Computed values

Zn2In2GaGe [P-1], P-1 order with 33% unlike pairs by PBEsol -> mean atomic volume 20 Å³ per atom
CaGaAsO [P6<sub>3</sub>mc] by PBEsol+D3(BJ) -> electron effective mass m* 0.13 mₑ
Cd<sub>2</sub>HgZnSeTe<sub>3</sub> [Pmm2] by B1WC -> calculated E<sub>g</sub> (direct) 1.108 eV
CS14 [R-3m], at 1.5 GPa by rVV10 -> calculated band gap 2.3 eV